DFT results

[As(C6H4O2)(OH)] = [AsO(C6H4O2)]⁻ + H⁺ in aqueous solution, ligand, in any protonation state: catecholate by ωB97M-V/C-PCM//B3LYP-D4 with no outer waters and a literature proton hydration energy (remark: the same calculation in ωB97M-V/SMD missed its lab check) → pKa value at 25 °C 9.8
hydroxylated wurtzite ZnO(0001), with 5.6 bridging OH per nm², Cl atom (bonded to B, and to Zn of the surface; one of 2 alike) of intact adsorbed BCl3, coverage 0.92 per nm² by HSE06 ΔSCF on r²SCAN+rVV10 geometries (remark: not checked against measurements; the slab has an unscreened polarization field; at best metastable, as a reacted form is lower; a bond of the surface opens) → Cl 2p3/2 BE shift (reference: Cl attached to B in BCl3 vapor) -5.24 eV
hydroxylated monoclinic ZrO2 (-111) with a bridging OH density of 4.5 nm⁻², reaction O-Zr(NMe2)3* + O → O-Zr(NMe2)2(NMeCH2)* + OH (hydrogen abstraction by a radical; following O-H* + Zr(NMe2)4 → O-Zr(NMe2)3* + HNMe2; the grafted Zr is bonded to two O of the surface), 1.33 nm² supercell by RPBE//r²SCAN+rVV10 (remark: not checked against measurements) → energy of reaction ΔEr (reactants and products both separated) -0.89 eV
the reaction SiIOC(CH3)(CHC(CH3)(O))* → acac* + SiI* on Co/Si-terminated CoSi2(110), acac: acetylacetonate by optB88-vdW//rev-vdW-DF2 (remark: the same calculation in rev-vdW-DF2 missed its lab check; the saddle has no imaginary mode on a rigid slab; the surface itself rearranges; the barrier may be too low, as DFT didn't follow the whole path) → Ea from the adsorbed reactant 0.31 eV
pristine Rh(111) surface, reaction CCTBA → CO* + C11H10Co2O5* (dissociative adsorption), 0.99 nm² surface cell by RPBE//r²SCAN+rVV10 (remark: not checked against measurements; its electronic state is in doubt; other bonds change too; r2SCAN+rVV10's magnetism here may be an artefact) → E_rxn (product vs. separated reactants) -2.49 eV
one Re atom on free-standing monolayer 1T-HfSe2 with two Se vacancies, one in each face and as close as they can be, where it lands by r²SCAN+rVV10 → Bader partial charge of rhenium -0.99 e, Hirshfeld-partitioned spin magnetization on Re 0.79 μB, M_tot 1 μB, nearest-neighbor Re–Hf distance 2.50 Å, nearest-neighbor Re–Se distance 2.86 Å
aqueous species WO2(C2H4O2)(OH)(H2O)⁻, distorted octahedral, singlet, ligand bound by 2 alcohol O; ligand, in any protonation state: ethylene glycol by B3LYP-D4/C-PCM with no outer waters → O–H bond length of the H with the most positive partial charge 0.970 Å, E_ZPE 280.0 kJ mol⁻¹, co-ordination number of the tungsten centre 6
Cl-for-H exchanged 4H-SiC(0001) (3.1 per nm²) starting from one H on every top Si, 0.98 nm² surface cell by r²SCAN+rVV10 (remark: on the hexagonally stacked one of this polytype's two terraces) → back bonds broken per computational cell 0
diamond (carbon), complex formed by silicon at a substitutional site and interstitial carbon, +1 charge state, S = 1/2, symmetry close to Cs by r²SCAN on HSE06 geometries → total carbon spin population 0.97 electrons, total silicon spin population 0.03 electrons
monoclinic hafnium oxide [#14], complex formed by lutetium substituting for hafnium and a vacancy on the oxygen sublattice, charge state +1, at the O site coordinated by 3 Hf at 2.04–2.14 Å by r²SCAN → net atomic charge from Bader analysis for one O atom 2.1 Å from the center of the defect -1.32 e, net atomic charge from Bader analysis for one O atom 2.2 Å from the center of the defect -1.32 e, average Bader charge of 2 O atoms 2.4 Å from the defect center -1.36 e, net atomic charge from Bader analysis for one Hf atom 2.8 Å from the center of the defect 2.61 e, net atomic charge from Bader analysis for one O atom 2.8 Å from the center of the defect -1.33 e, average Bader charge of 4 O atoms 3.1 Å from the defect center -1.34 e
the transition state of the gas-phase ligand exchange W((CH3)3CN)2(N(CH3)2)2 + AlH3 → WH((CH3)3CN)2(N(CH3)2) + AlH2(N(CH3)2), singlet path, step 2 of 2 by ωB97X-V → imaginary frequency ν‡ (absolute value) 287 cm-1, bond length d_W–Al of the additional bond between the two reacting species 2.81 Å, Mayer bond order of the additional W–Al bond between the two reactants 0.21, bond length d_N–Al of the additional bond between the two reacting species 2.57 Å, Mayer bond order of the additional N–Al bond between the two reactants 0.25, sum of Hirshfeld atomic charges Σq over the fragment from reactant 1 0.08 e
gas-phase oxidative addition CuCp + CH3CH2I → Cu(C2H5)CpI by PW6B95-D3(BJ)//ωB97X-D3(BJ) (remark: the same calculation in ωB97M-V missed its lab check on transition metals' reaction enthalpies; a species has a lower, rearranged form) → ΔHr(T = 298 K) -95.6 kJ mol⁻¹